{"compound": "amorphous InGaZnO4 quenched at 3 K/ps", "system": "In atom (bonded to 6 O at 2.10 to 2.25 Å), sample 3, generated by quenching, no defect introduced", "method": "r²SCAN", "remark": "such values missed their lab check, which had only other elements; a learned potential made the glass", "quadrupole coupling C_Q of ¹¹⁵In [MHz]": -200, "field-gradient asymmetry η": 0.73}